Simulation summary

Compound  Space group  Case  Method  Remark  Result
Na4TiO4  P-1  v_Na^{×} (site 1 of 4), 36-atom supercell  DFT (r2SCAN)  -  total spin magnetic moment of the cell 1 μB; largest on-site spin moment 0.279 μB
Ti2AgCu3(11-20) slab  P3m1  8.1-Å-thick slab  hybrid DFT (HSE06)  -  D(E) averaged from about 0.2 eV below to about 0.2 eV above EF 0.536 states/eV per atom
Li2NbO3  C2/m  V substituting for Nb, 1 in 6  DFT (r2SCAN)  doubtful: two programs disagree under PBEsol  largest on-site spin moment 1.519 μB
In2Bi2Se5  P-3m1  Pb_In, substituted fraction x = 1/14  TM  doubtful: it includes the strain energy of another functional's geometry  substitution energy -0.2 eV
GeSi2  Fmmm  v_Ge^{×} (next to 2 Ge and 2 Si), 60-atom supercell  hybrid DFT (HSE06)  -  calculated E_LUMO − E_HOMO 0.000 eV
YbMn2Ge2(100) slab  I4/mmm  3.9-Å-thick slab  HISS  -  calculated bandgap 0.0 eV
Hf2ZrTiN4  P4/mmm  -  DFT (r2SCAN)  -  unit-cell parameter a 4.485 Å; lattice parameter c 4.485 Å
WV2IrO8  Imm2  Va_O^{×} (site 4 of 4), 36-atom supercell, elemental reference states  hybrid DFT (HSE06)  doubtful: it includes the strain energy of another functional's geometry  energy of formation 4.3 eV
SrCuP  P-6m2  -  MS-PBEl  -  D(E) averaged from about 0.4 eV below to about 0.4 eV above EF 0.222 states/eV per atom
MnAl5  P-62m  (10-10) surface, 4.0 Å film  PBEsol+DMFT  -  largest persistent d-electron local moment in the paramagnet 3.857 μB; highest instantaneous on-site magnetic moment of the d electrons 4.029 μB
NbRhCo2  P4/mmm  neutral Nb-on-Rh antisite, 32-atom cell  DFT (r2SCAN)  -  mean outward NN displacement Δr around the defect 0.033 Å; maximum host-atom displacement 0.068 Å
W2B  I4/mcm  Ni_W, substituted fraction x = 1/16  AM05  -  D(E) averaged from about 0.4 eV below to about 0.4 eV above EF 0.490 states/eV per atom